O interstitial at the asymmetric Σ33 (2̄ 1̄3 5)/(3̄ 3̄ 2) grain boundary in bcc Mo (misorientation angle 33.6°), site no. 28 of 90 in order of increasing energy from a machine-learning potential, 0.72 solutes per nm² / r²SCAN / minimum O-Mo distance: 2.08 Å / Bader-analysis charge state of the oxygen solute (negative = electrons gained): -1.26 e / V_Voronoi(O solute): 10.9 Å^3